DFT results

The reaction O-H* + HfCp(OMe)3 → O-Hf(C5H5)(OMe)2* + MeOH (HfCp(OMe)3 = (cyclopentadienyl)trimethoxohafnium) on amorphous WO3, OH coverage 4.1 nm⁻² (native WOx model) (1.46 nm² cell, gas at 10 Pa) was studied in transition-state theory on ωB97M-V//r2SCAN+rVV10 (remark: r2SCAN+rVV10 missed its lab check on sticking probabilities; an upper limit; no saddle was found; one patch of a glass that a learned potential made), where its base-10 logarithm of the reactive sticking coefficient, 250 °C equals 0.0.
Within transition-state theory with Eckart tunneling on ωB97M-V//ωB97X-D3(BJ), the gas-phase reaction Si(OCH3)3(CH2CH2CH3) + Si(OH)(OSiH3)3 → Si(OCH3)2(CH2CH2CH3)(OSi(OSiH3)3) + CH3OH (second reactant: a molecular model of a lone silanol; surface modeled: silica) (remark: not checked against measurements) is found to have a log10 of the ratio of reaction rate to collision rate at 100 °C in the high-pressure limit of -17.0, a log10 of the ratio of reaction rate to collision rate at 200 °C in the high-pressure limit of -15.4, a log10 of the ratio of reaction rate to collision rate at 300 °C in the high-pressure limit of -14.3 and a log10 of the ratio of reaction rate to collision rate at 400 °C in the high-pressure limit of -13.5.